Computed values

Within BEEF-vdW, a neutral Si interstitial in SrNiSi2 [R3m] (32-atom cell, from the pure elements) (remark: doubtful: it includes the strain energy of another functional's geometry) is found to have a defect formation enthalpy ΔH_f of 1.5 eV.